r2SCAN+rVV10 run on otherwise clean InP(111)A-2×2, reaction Cl* → Cl(g) (desorption of a radical) at a surface In atom, next to an unterminated P atom, 1.80 nm² supercell finished: d_In-Cl of the breaking bond, before rupture = 2.40 Å